LDA gives a sheet of WMoS3Se (space group C2/m) (3 layers) (remark: doubtful) an electron affinity of 4.3 eV.
HSE06 predicts that the (0001) surface of Mg4IrCu2 (space group R-3m) (14.1 Å film) has an E_vac − EF of 3.4 eV.
r²SCAN predicts that a thin (110)-oriented layer of Mn2CoZn (with a thickness of about 8 Å) has a net magnetic moment μ of 2.1 μB/atom.
v2-sregTM gives a freestanding sheet of MoReS3Se (space group P2/m) (4 layers thick) an E_vac − EF of 4.4 eV.
optB88-vdW predicts that Ga at the Pb position (site 2 of 2) in AcFePb2O6 (space group R3) (substituted fraction x = 1/6) (remark: doubtful: the moment doesn't fit the electron count, so bands are partly filled on this k-mesh) has a cell spin magnetic moment of 10.12 Bohr magnetons and a maximum atom-resolved spin moment of 3.825 Bohr magnetons.
GGA-PBEsol predicts that Mg3ScZn8 (space group P3m1) has an electronic DOS in a window of about ±0.4 eV centered on the Fermi energy of 0.357 states/eV per atom.
GGA-PBEsol predicts that a neutral In interstitial in Li2AgInCl6 (space group R3) (30-site supercell, all Δμ = 0 relative to the elemental phases) has a defect formation enthalpy ΔHf of 1.4 eV.
HSE06 gives La4InTe3 (space group I4/mmm) an electronic DOS in a window of about ±0.4 eV centered on the Fermi energy of 0.333 states/eV per atom.
HSE06 gives Ba4SbS2 (space group P2_1/m) an electronic DOS in a window of about ±0.4 eV centered on the Fermi energy of 0.490 states/eV per atom.
HSEsol gives MgHgZnTe3 (space group Cm) a calculated Eg^dir of 1.527 eV and a hole eff. mass (directional harmonic avg.) of 0.256 m₀.
r²SCAN+D3(BJ) predicts that a freestanding sheet of SbBO3 (space group P-1) (4 layers thick) has an ionization potential of 6.0 eV.
HSE06 predicts that ZnGa3Al12 (space group P4/mmm) (remark: doubtful) has an electronic DOS in a window of about ±0.4 eV centered on the Fermi energy of 0.378 states/eV per atom.
r²SCAN+rVV10 predicts that the (110) Ni3InAl2 surface (space group P4/mmm) (8.3 Å thick layer) has an E_vac − EF of 4.7 eV.
HSE06 predicts that the (001) Ti4C2O surface (space group C2/m) (13.9 Å thick layer) (remark: doubtful: it includes the strain energy of another functional's geometry) has a surface energy γ of 2.4 J/m².
GGA-PBEsol predicts that the (11-20) ZrAgAl surface (space group P-6m2) (6.7 Å thick layer) has a surface energy γ of 1.7 J/m².
HSEsol predicts that a freestanding sheet of TiMoSe4 has an electronic DOS in a window of about ±0.4 eV centered on the Fermi energy of 0.379 states/eV per atom.